Computed values

low-density non-crystalline InGaZnO4 (mass density 4.75 g/cm³), O atom (bonded to 2 In and 1 Ga; 2.60 Å from the defect) at interstitial H (charge -1; as a hydroxyl; nearest metals In at 2.6 Å, Zn at 2.7 Å, In at 2.7 Å, Ga at 3.0 Å and Ga at 3.1 Å)
functional: r2SCAN meta-GGA
remark: not checked against measurements; a learned potential made the glass; metals trap two of the electrons, and in HSE06 such forms are almost never as stable as charge +1; without the cell's charged background, about 0.2 eV higher per unit of positive charge; with the core hole its sign may differ
initial-state O 1s binding-energy shift (relative to its element's mean in the defect-free film): 0.08 eV
initial-state O 1s binding-energy shift (relative to the same atom without the defect): -0.09 eV